InGaZnO4 (amorphous), 11 O atoms (those within 4 Å of the defect) at interstitial H (charge -1; as H on metal; nearest metals Zn at 1.6 Å, Ga at 1.7 Å, Zn at 3.0 Å, Zn at 3.2 Å and Ga at 3.3 Å) / DFT-r2SCAN (remark: not checked against measurements; a learned potential made the glass; usually not the lowest form at this charge; without the cell's charged background, about 0.2 eV higher per unit of positive charge) / mean initial-state O 1s binding-energy shift (relative to the same atoms without the defect): -0.12 eV
atomic Cl adsorbed on Si-terminated MnP-type RhSi(011) (axes b < a < c) / optB88-vdW//rev-vdW-DF2 (remark: the same calculation in rev-vdW-DF2 missed its lab check on binding energies) / harmonic free energy of adsorption at 10 Pa (200 °C): -2.66 eV / harmonic free energy of adsorption at 10 Pa (300 °C): -2.46 eV / harmonic free energy of adsorption at 10 Pa (400 °C): -2.26 eV
gas-phase dissociative electron attachment e⁻ + Ru(MeCp)H → Ru(MeCp) + H⁻ / r²SCAN-D4//ωB97X-D3(BJ) (remark: not checked against measurements) / thermochemical threshold energy at 0 K: 2.60 eV
formation of the WS⁺/F⁻ ion pair in electron collisions with free WSF molecules / PBE0-D3(BJ)//ωB97X-D3(BJ) (remark: not checked against measurements) / thermochemical threshold energy at 0 K: 10.21 eV
gas-phase protolysis Cu(acac)2 + HCl → Cu(acac)Cl + Hacac, Hacac: acetylacetone (enol), acac: acetylacetonate / ωB97M-V//ωB97X-D3(BJ) (remark: this method missed its lab check on transition metals' reaction enthalpies) / reaction enthalpy at 298 K: 17.8 kJ/mol / Gibbs energy of reaction at 100 °C and 1 bar: -2.5 kJ/mol / Gibbs energy of reaction at 200 °C and 1 bar: -8.0 kJ/mol / Gibbs energy of reaction at 300 °C and 1 bar: -13.4 kJ/mol / Gibbs energy of reaction at 400 °C and 1 bar: -18.7 kJ/mol
surface-hydroxylated (0001) α-Al2O3 (areal density of bridging OH = 15.3 nm⁻²), F atom (in C2F3O2; bonded to C; accepting an H bond from O; one of 3 alike) of the adsorbed product of the step OH* + CF3COOH → O2CCF3* + H2O, coverage 0.73 per nm² / HSE06 ΔSCF on r²SCAN+rVV10 geometries (remark: not checked against measurements; the product may have lower forms) / core-level F 1s binding-energy shift (relative to F bonded to C in gaseous CF3COOH): -2.08 eV
adsorbate-free (111) surface of CoSi2 with Si/Co/Si as its top three atomic layers, C atom (bonded to 3 H and N; one of 2 alike) of intact adsorbed HNMe2, coverage 0.91 per nm² / RPBE ΔSCF on r²SCAN+rVV10 geometries (remark: not checked against measurements) / core-level C 1s binding-energy shift (relative to C bonded to 3 H and N in gaseous HNMe2, after adding the adsorbate-free surface's work function): -0.30 eV
α-cristobalite SiO2(101) surface with 4.9 single silanols/nm², etch step (*O)3Si(CH3) + H(g) → (*O)3Si(CH2•) + H2(g) (H• taking H), 1.63 nm² cell / HSE06-D3(BJ)//r²SCAN+rVV10 with a CCSD(T) cluster correction (remark: this method missed its lab check on barriers; semilocal DFT tends to lower or remove radicals' barriers) / activation barrier (from the adsorbed state): 0.51 eV / transition-state energy (relative to the separated reactants): 0.48 eV / reverse barrier (from the adsorbed products): 0.57 eV / overall barrier (largest rise from any state to a later one, desorption included): 0.51 eV
amorphous WO3 with 4.1 OH per nm² (a model of tungsten's native oxide), reaction Ru(EtCp)2 → C14H17Ru* + H* (by C-H scission; Ru(EtCp)2 = bis(ethylcyclopentadienyl)ruthenium), 1.46 nm² cell / r²SCAN+rVV10 (remark: an unconfirmed saddle; one patch of a glass that a learned potential made) / lower bound on the transition state's imaginary frequency: 850 cm-1
gas-phase Mo(CO)(PF3) fragmentation yielding Mo(CO) and PF3 / r²SCAN-D4//ωB97X-D3(BJ) (remark: not checked against measurements; a ground state's spin is unsure) / bond dissociation energy at 0 K: 1.64 eV
aqueous conversion of [RuF6(H2O)] (pentagonal bipyramidal, triplet) to [RuF6] (octahedral, triplet), balanced by liquid water / LC-ωPBE-D3(BJ)/SMD//B3LYP-D4 with no outer waters (remark: not checked against measurements) / standard Gibbs energy change at 25 °C: 5.8 kJ/mol
one Mo atom on free-standing pristine monolayer 1H-WSe2, at 4% biaxial tension / r²SCAN+rVV10 (remark: this method missed its lab check; may not be converged) / energy relative to the free atom (at the transition state for passing through): -0.52 eV / energy relative to bulk Mo (at the transition state for passing through): 5.47 eV
the gas-phase ligand exchange AlH(CH3)2 + Al(C2H5)3 → Al(C2H5)(CH3)2 + AlH(C2H5)2 / ωB97M-V//ωB97X-D3(BJ) (remark: not checked against measurements) / reaction enthalpy at 298 K: 0.2 kJ/mol / Gibbs energy of reaction at 100 °C and 1 bar: -5.0 kJ/mol / Gibbs energy of reaction at 200 °C and 1 bar: -6.7 kJ/mol / Gibbs energy of reaction at 300 °C and 1 bar: -8.4 kJ/mol / Gibbs energy of reaction at 400 °C and 1 bar: -10.1 kJ/mol
H-passivated Si(001)-2×1, reaction Ga(CH3)3(g) + H* → Ga(CH3)2* + CH4(g) (exchange with a surface group; the two bonds swap partners) at a surface Si atom, 2.36 nm² cell / HSE06-D3(BJ)//r²SCAN+rVV10 (remark: not checked against measurements) / activation barrier (from the adsorbed state): 1.09 eV / transition-state energy (relative to the separated reactants): 0.54 eV / reverse barrier (from the adsorbed products): 1.78 eV / overall barrier (largest rise from any state to a later one, desorption included): 1.09 eV
two-atom system of uncharged Ar and Bi in free space, lowest electronic state found, head-on collision, by centre-of-mass energy / scalar-relativistic LDA (remark: not checked against measurements) / distance of closest approach (at 300 eV): 0.888 Å / distance of closest approach (at 1000 eV): 0.636 Å / distance of closest approach (at 3000 eV): 0.4439 Å
monoclinic ZrO2 (P21/c, No. 14), F-for-O substitution (FO), charge 0, spin 1/2, on the O site with 3 Zr at a mean 2.09 Å, about C1 symmetry, nucleus: Zr with 7 O at 2.08 to 2.27 Å, 3.25 Å from the atom with the most spin / PBEsol on HSE06 geometries (remark: hardly checked against measurements for such a metal; much of the isotropic part may be the PAW potential's error; the isotropic part is numerically unsure by about 3 MHz; the orbital term is left out, and may be large; the isotropic part lacks core polarization) / isotropic ⁹¹Zr hyperfine coupling a: 20.9 MHz
CH3OH* dissociation to CH3O* and H* on the PhEt-covered Mo(110) surface (1.7 PhEt/nm²), 1.75 nm² cell, PhEt: ethylbenzene / harmonic transition-state theory on rev-vdW-DF2 (remark: this method missed its lab check on clean surfaces' barriers; the search may have missed a lower arrangement of the layer; any barrier to entering the layer is left out) / log10 of the reaction probability per collision from the gas (300 °C, if the layer doesn't block it): 0.0
cubic GaAs (F-43m, No. 216), under a constant hydrostatic tension of 2 GPa, in tension along [111], other stresses relaxed, stress and strain counted from the hydrostatic state / HSE06 on r²SCAN geometries (remark: on a coarse k-mesh that may miss the band edges) / band gap (at r2SCAN's highest stress): 0.22 eV
Nb-O bond breaking by acid hydrolysis (H3O⁺, aqueous) in the NbO(OH)2-ONbO(OH)2 cluster model of Nb2O5, 3 further explicit waters, etchant at 1 mol/L, hydrolysis / LC-ωPBE-D3(BJ)/SMD//B3LYP-D4 (remark: this method missed its lab check; rough, as its top isn't a saddle; the metal has fewer neighbors than in many solids, so may react far more easily than its film; the metal may hold too few waters; ωB97M-V's barriers on metals are below measured ones; forms with a further bridge, which can be much lower, were left out) / Gibbs energy barrier at 25 °C (largest rise from the reactants or any minimum reached first): 49.7 kJ/mol / log10 of the Eyring rate per bond in s⁻¹ (25 °C, 1 mol/L of etchant): 4.1
tetragonal Y2MgCu2 (P4/mbm, No. 127), r2SCAN structure / DFT-HSE06 / mean Fermi velocity: 4.51 ×10⁵ m/s
CH3Br adsorbed on N/Ti-terminated TiN(100) / rev-vdW-DF2 / zero-point energy change on adsorption: 0.02 eV / net Bader charge on the adsorbate: -0.03 e / work function change on adsorption (one adsorbate per 1.07 nm²): -0.31 eV / highest harmonic wavenumber of the adsorbate: 3095 cm-1
the gas-phase dissociative ionization e⁻ + Al(NMe2)3 → Al(NMe2)2 + NMe2⁺ + 2 e⁻ / PBE0-D3(BJ)//ωB97X-D3(BJ) (remark: not checked against measurements; a ground state's spin is unsure; the ion is taken intact, though it has a lower isomer) / thermochemical threshold energy at 0 K: 12.43 eV
cubic BN, vacancy on the N sublattice, charge +1, no free-carrier scattering / HSE06 (partly with r²SCAN force constants) + T-matrix and Boltzmann transport (remark: the same calculation in r2SCAN missed its lab check on dopants that give free carriers; the defect's scattering is probably a little low; from a small supercell, whose images affect the defect strongly; a lower structure may have been missed; this charge state may not be the stable one) / lattice thermal conductivity at 300 K (1e17 defects/cm³): 903 W/(m K) / lattice thermal conductivity at 300 K (1e18 defects/cm³): 886 W/(m K) / lattice thermal conductivity at 300 K (1e19 defects/cm³): 763 W/(m K) / lattice thermal conductivity at 300 K (1e20 defects/cm³): 434 W/(m K) / lattice thermal conductivity at 300 K (1e21 defects/cm³): 176 W/(m K)
β-Si3N4, O interstitial (O_{i}), net spin 1 μB at charge -1 and 0 μB at charge -2 / DFT-r2SCAN (remark: one charge is never the lowest (negative U); the carrier changes its orbital on the way; one vibration describes it poorly; such barriers missed their lab check, and real ones can be far lower) / classical capture barrier from the configuration-coordinate curves (electron capture at charge -1): 0.67 eV